Computed values

Task: estimate the HSE06 (partly with r2SCAN force constants) + T-matrix and Boltzmann transport result for Au_Si in 3C-silicon carbide in F4̄3m (neutral charge state, spin magnetic moment 3 μB) (remark: the same calculation in r2SCAN missed its lab check; leaves out scattering by the defect's spin or reorientation; from a small supercell, whose images affect the defect strongly).
Answer: lattice thermal conductivity (LTC) with 1 × 10^17 defects/cm^3 at T = 300 K 537 W/m·K, lattice thermal conductivity κL (300 K, 1e18 defects/cm³) 513 W/m·K, κph (T = 300 K, n_def = 1 × 10¹⁹ cm⁻³) 404 W/m·K and kph (300 K, defect conc. 1e20 cm⁻³) 176 W/m·K